{"compound": "Cd3Se2Te", "space_group": "Imm2, No. 44", "method": "r2SCAN", "lowest optical phonon frequency at Γ (imaginary shown as negative) [cm⁻¹]": 37.88}
{"compound": "AlCu2W", "space_group": "P4/mmm, No. 123", "method": "PET-OMAD-S (machine-learned potential)", "remark": "doubtful: it relaxed to a cell whose proportions differ from the given one's by over 8%", "lowest optical phonon frequency at Γ (imaginary shown as negative) [cm⁻¹]": 120.0}